compound & symmetry & theory & result \\
\hline
Nb$_{6}$VRu & I4/mmm, tetragonal & DFT (r2SCAN) & electric field gradient V$_{zz}$ at V -2.68 ×10²¹ V/m²; V-site field-gradient asymmetry parameter 0.04; V quadrupolar coupling constant C$_{Q}$ (absolute value) 3.37 MHz; highest nuclear quadrupole resonance frequency of vanadium 0.723 MHz; electric field gradient V$_{zz}$ at Ru -0.74 ×10²¹ V/m²; Ru-site field-gradient asymmetry parameter 0.05 \\
W3MoTe2Se4S2 & P3m1 & r2SCAN+rVV10 & electric field gradient V$_{zz}$ at Mo -9.40 ×10²¹ V/m²; Mo-site field-gradient asymmetry parameter 0.00; Mo quadrupolar coupling constant C$_{Q}$ (absolute value) 5.00 MHz; highest nuclear quadrupole resonance frequency of molybdenum 1.50 MHz \\
HfAgZn & P$\bar{6}$m2, hexagonal & DFT (r2SCAN) & electric field gradient V$_{zz}$ at Hf -7.11 ×10²¹ V/m²; Hf-site field-gradient asymmetry parameter 0.00; Hf quadrupolar coupling constant C$_{Q}$ (absolute value) 579 MHz; highest nuclear quadrupole resonance frequency of hafnium 124 MHz; electric field gradient V$_{zz}$ at Ag 9.50 ×10²¹ V/m²; Ag-site field-gradient asymmetry parameter 0.00 \\
Tl3Ba2USe6 & C2/m & r2SCAN+rVV10 & electric field gradient V$_{zz}$ at Ba 5.56 ×10²¹ V/m²; Ba-site field-gradient asymmetry parameter 0.36; Ba quadrupolar coupling constant C$_{Q}$ (absolute value) 31.7 MHz; highest nuclear quadrupole resonance frequency of barium 16.2 MHz \\
Cs3Pm3NpS8 & R-3m & r2SCAN+rVV10 & electric field gradient V$_{zz}$ at Cs -14.1 ×10²¹ V/m²; Cs-site field-gradient asymmetry parameter 0.41; Cs quadrupolar coupling constant C$_{Q}$ (absolute value) 1.17 MHz; highest nuclear quadrupole resonance frequency of cesium 0.247 MHz \\
PrCo2B2C & I4/mmm & DFT (r2SCAN) & electric field gradient V$_{zz}$ at Co 5.07 ×10²¹ V/m²; Co-site field-gradient asymmetry parameter 0.00; Co quadrupolar coupling constant C$_{Q}$ (absolute value) 51.5 MHz; highest nuclear quadrupole resonance frequency of cobalt 11.0 MHz; electric field gradient V$_{zz}$ at B -1.08 ×10²¹ V/m²; B-site field-gradient asymmetry parameter 0.00 \\
BaRhBiSb & Cmcm & r2SCAN+rVV10 & electric field gradient V$_{zz}$ at Bi -60.9 ×10²¹ V/m²; Bi-site field-gradient asymmetry parameter 0.52; Bi quadrupolar coupling constant C$_{Q}$ (absolute value) 621 MHz; highest nuclear quadrupole resonance frequency of bismuth 101 MHz; electric field gradient V$_{zz}$ at Sb -16.9 ×10²¹ V/m²; Sb-site field-gradient asymmetry parameter 0.14 \\
Na$_{2}$Fe$_{3}$Cl$_{8}$ & R$\bar{3}$, rhombohedral & r2SCAN+U & electric field gradient V$_{zz}$ at Na -0.55 ×10²¹ V/m²; Na-site field-gradient asymmetry parameter 0.00; Na quadrupolar coupling constant C$_{Q}$ (absolute value) 1.38 MHz; highest nuclear quadrupole resonance frequency of sodium 0.689 MHz; electric field gradient V$_{zz}$ at Fe 18.7 ×10²¹ V/m²; Fe-site field-gradient asymmetry parameter 0.10 \\